LaCuIrGe2 (I-4m2) by HSE06 (remark: doubtful: it includes the strain energy of another functional's geometry) -> ΔEf -0.68 eV/atom
SrAuAg (Pnma), Ca substituting for Sr, 1 in 8 by PBEsol -> density of states within about 0.4 eV of the Fermi energy 0.346 states/eV per atom
PdAl3 (P21/m), substitutional Cd impurity at the Al site (3-fold site), Cd doping level: 2.08% by PBEsol -> a-axis length 3.339 Å, b 8.151 Å, lattice constant c 4.954 Å, avg. dopant–NN distance (3 neighbors) 2.773 Å, ΔV/V (per-atom volumes) 0.789 %
As4O2SeS3 (Cm) by LDA -> conduction-band effective mass 0.50 m_0
Pb2CdSeTe2 (P3m1), neutral Cd-on-Te antisite (next to 6 Pb), 24-atom host supercell, chemical potentials taken from the elemental phases by PBEsol -> E_f 2.01 eV
cotunnite HfO2 (Pnma), substitutional Gd impurity at the Hf site, Gd doping level: 12.5% by PBE0 (remark: doubtful) -> total spin moment per cell 6.5 μ_B, largest on-site spin moment 6.837 μ_B
Al4P2AsSb (P3m1), (11-20) facet, slab thickness = 6.0 Å by r2SCAN -> CBM depth below vacuum 4.41 eV
Mg2Pt5Sb (Pbam), neutral He interstitial, 32-atom host supercell by r2SCAN -> density of states within about 0.4 eV of the Fermi energy 0.331 states/eV per atom